Within GFN1-xTB (tight binding), trigonal Al$_{2}$GaP$_{3}$ (space group P3m1, No. 156) (+2% uniaxial strain along [0001]) is found to have an E$_{strained}$ − E$_{unstrained}$ of 3.040 meV atom⁻¹ and an axial stress under uniaxial loading (tensile positive) of 2.300 GPa.
monoclinic AsNb$_{2}$P (space group Pc, No. 7) (+5.4% shear strain between [100] and [010]) was studied in PBEsol, where its E$_{strained}$ − E$_{unstrained}$ equals 11.54 meV atom⁻¹ and its shear stress component equals 4.288 GPa.
tetragonal zircon bismuth vanadate (-0.8% biaxial strain in the (001) plane) was studied in r²SCAN, where its E$_{strained}$ − E$_{unstrained}$ equals 1.134 meV atom⁻¹ and its half-trace of the in-plane stress tensor (compression negative) equals -1.626 GPa.
Within rigid-ion Morse (force field), rhombohedral MgO$_{2}$Zn (space group R3m, No. 160) (+2.4% biaxial strain in the (10-10) plane) is found to have an E$_{strained}$ − E$_{unstrained}$ of 6.763 meV atom⁻¹ and a half-trace of the in-plane stress tensor (compression negative) of 3.799 GPa.
Ba3CaTe4 (space group Cmmm) (+2% biaxial strain in the (001) plane, other dimensions held) was studied in optB88-vdW, where its E$_{strained}$ − E$_{unstrained}$ equals 7.945 meV atom⁻¹ and its half-trace of the in-plane stress tensor (compression negative) equals 1.451 GPa.
Within PBEsol, open-framework silicon (Si24) (+3.38% shear strain between [010] and [001]) is found to have an E$_{strained}$ − E$_{unstrained}$ of 2.577 meV atom⁻¹ and a shear stress component of 1.133 GPa.
Within r2SCAN+rVV10, GeO2 (space group Pna21) (+0.5% uniaxial strain along [100]) is found to have an E$_{strained}$ − E$_{unstrained}$ of 0.047 meV atom⁻¹ and an axial stress under uniaxial loading (tensile positive) of 0.207 GPa.
orthorhombic AlN$_{2}$Sc (space group Pmmn, No. 59) (-1.5% uniaxial strain along [100]) was studied in SevenNet-l3i5 (machine-learned potential), where its E$_{strained}$ − E$_{unstrained}$ equals 2.786 meV atom⁻¹ and its axial stress under uniaxial loading (tensile positive) equals -6.002 GPa.
4H-silver (+2% biaxial strain in the (0001) plane, other dimensions held) was studied in PBEsol (remark: doubtful), where its E$_{strained}$ − E$_{unstrained}$ equals 10.18 meV atom⁻¹.
Mg2Sn2Se3Te (space group Cm) (-2% biaxial strain in the (100) plane) was studied in PET-OMat-S (machine-learned potential), where its E$_{strained}$ − E$_{unstrained}$ equals 3.976 meV atom⁻¹ and its half-trace of the in-plane stress tensor (compression negative) equals -1.204 GPa.
L10 AuCu (-2.4% uniaxial strain along [001], other dimensions held) was studied in HSE06 (remark: doubtful: the k-mesh, or the interpolation on it, may be too coarse), where its E$_{strained}$ − E$_{unstrained}$ equals 5.107 meV atom⁻¹ and its axial stress under uniaxial loading (tensile positive) equals -4.068 GPa.
In5P4Sb (space group I-4m2) (-3% biaxial strain in the (001) plane, other dimensions held) was studied in PET-OMAD-S (machine-learned potential), where its E$_{strained}$ − E$_{unstrained}$ equals 21.13 meV atom⁻¹ and its half-trace of the in-plane stress tensor (compression negative) equals -4.440 GPa.
Within SevenNet-0 (machine-learned potential), rhombohedral Cd$_{3}$SeTe$_{3}$Zn (space group R3m, No. 160) (-2.25% biaxial strain in the (10-10) plane) is found to have an E$_{strained}$ − E$_{unstrained}$ of 5.144 meV atom⁻¹ and a half-trace of the in-plane stress tensor (compression negative) of -1.155 GPa.
orthorhombic Al$_{2}$Ti (space group Cmmm, No. 65) (+6.75% shear strain between [100] and [001]) was studied in MACE-MPA-0 (machine-learned potential), where its E$_{strained}$ − E$_{unstrained}$ equals 25.69 meV atom⁻¹ and its shear stress component equals 7.771 GPa.
monoclinic Cd$_{3}$S$_{2}$Te$_{4}$Zn$_{3}$ (space group Cm, No. 8) (+1% biaxial strain in the (001) plane) was studied in PBEsol, where its E$_{strained}$ − E$_{unstrained}$ equals 1.554 meV atom⁻¹ and its half-trace of the in-plane stress tensor (compression negative) equals 0.888 GPa.
Within r2SCAN+rVV10, monoclinic S$_{2}$SeTe$_{2}$Zn$_{5}$ (space group Cm, No. 8) (+2% biaxial strain in the (001) plane, other dimensions held) is found to have an E$_{strained}$ − E$_{unstrained}$ of 8.277 meV atom⁻¹ and a half-trace of the in-plane stress tensor (compression negative) of 2.728 GPa.
Within PBEsol, chalcopyrite silver gallium telluride (+3.6% shear strain between [100] and [001]) is found to have an E$_{strained}$ − E$_{unstrained}$ of 2.966 meV atom⁻¹ and a shear stress component of 0.884 GPa.
monoclinic AlGa$_{3}$N$_{3}$Sb (space group Cm, No. 8) (+1.2% biaxial strain in the (001) plane) was studied in PET-OMat-S (machine-learned potential), where its E$_{strained}$ − E$_{unstrained}$ equals 2.322 meV atom⁻¹ and its half-trace of the in-plane stress tensor (compression negative) equals 1.960 GPa.
Within rVV10, BaZrO3 (space group I4/mcm) (+3% biaxial strain in the (001) plane, other dimensions held) is found to have an E$_{strained}$ − E$_{unstrained}$ of 27.83 meV atom⁻¹ and a half-trace of the in-plane stress tensor (compression negative) of 9.339 GPa.
2H-WS2 (space group P63/mmc) (-1% uniaxial strain along [1-100]) was studied in rev-vdW-DF2, where its E$_{strained}$ − E$_{unstrained}$ equals 1.459 meV atom⁻¹ and its axial stress under uniaxial loading (tensile positive) equals -2.358 GPa.
Within PBEsol, trigonal As$_{3}$Ga$_{2}$In$_{4}$Sb$_{3}$ (space group P3m1, No. 156) (-1% uniaxial strain along [1-100]) is found to have an E$_{strained}$ − E$_{unstrained}$ of 0.603 meV atom⁻¹ and an axial stress under uniaxial loading (tensile positive) of -0.650 GPa.
Within PET-OMat-S (machine-learned potential), trigonal Al$_{2}$As$_{3}$Ga (space group P3m1, No. 156) (+2.4% biaxial strain in the (11-20) plane) is found to have an E$_{strained}$ − E$_{unstrained}$ of 11.58 meV atom⁻¹ and a half-trace of the in-plane stress tensor (compression negative) of 3.208 GPa.
tetragonal Bi$_{2}$CdSi (space group I-42d, No. 122) (+2% uniaxial strain along [100], other dimensions held) was studied in r²SCAN, where its E$_{strained}$ − E$_{unstrained}$ equals 2.463 meV atom⁻¹ and its axial stress under uniaxial loading (tensile positive) equals 1.161 GPa.
rhombohedral In$_{2}$O$_{6}$TiZn (space group R3, No. 146) (-4.5% uniaxial strain along [0001]) was studied in vdW-DF-cx, where its E$_{strained}$ − E$_{unstrained}$ equals 11.66 meV atom⁻¹ and its axial stress under uniaxial loading (tensile positive) equals -6.866 GPa.
rock-salt NaCl (space group Fm-3m) (+1.6% biaxial strain in the (110) plane) was studied in PBEsol, where its E$_{strained}$ − E$_{unstrained}$ equals 1.670 meV atom⁻¹ and its half-trace of the in-plane stress tensor (compression negative) equals 0.749 GPa.
Within r²SCAN, scheelite hafnium germanate (+1.2% uniaxial strain along [100]) is found to have an E$_{strained}$ − E$_{unstrained}$ of 1.540 meV atom⁻¹ and an axial stress under uniaxial loading (tensile positive) of 3.998 GPa.
rhombohedral MoV$_{6}$ (space group R-3, No. 148) (+1.5% biaxial strain in the (0001) plane) was studied in MACE-MPA-0 (machine-learned potential), where its E$_{strained}$ − E$_{unstrained}$ equals 2.630 meV atom⁻¹ and its half-trace of the in-plane stress tensor (compression negative) equals 1.968 GPa.
monoclinic AlBGaInP$_{4}$ (space group Pm, No. 6) (-3.6% uniaxial strain along [001]) was studied in PBEsol, where its E$_{strained}$ − E$_{unstrained}$ equals 11.19 meV atom⁻¹ and its axial stress under uniaxial loading (tensile positive) equals -5.096 GPa.
cubic calcium hexafluorotitanate (space group Fm-3m, No. 225) (-1% uniaxial strain along [110]) was studied in LDA, where its E$_{strained}$ − E$_{unstrained}$ equals 0.206 meV atom⁻¹ and its axial stress under uniaxial loading (tensile positive) equals -0.290 GPa.
tetragonal Ba$_{2}$N$_{4}$TiZr (space group P4mm, No. 99) (+2.4% biaxial strain in the (001) plane) was studied in LAK, where its E$_{strained}$ − E$_{unstrained}$ equals 12.92 meV atom⁻¹ and its half-trace of the in-plane stress tensor (compression negative) equals 4.960 GPa.
tetragonal HfTe (space group I4$_{1}$md, No. 109) (+6.75% shear strain between [110] and [001]) was studied in r2SCAN+SOC, where its E$_{strained}$ − E$_{unstrained}$ equals 17.44 meV atom⁻¹ and its shear stress component equals 3.567 GPa.
Within r²SCAN, orthorhombic Al$_{3}$As$_{3}$Ga$_{2}$Sb$_{2}$ (space group Imm2, No. 44) (+3% biaxial strain in the (001) plane) is found to have an E$_{strained}$ − E$_{unstrained}$ of 14.02 meV atom⁻¹ and a half-trace of the in-plane stress tensor (compression negative) of 2.856 GPa.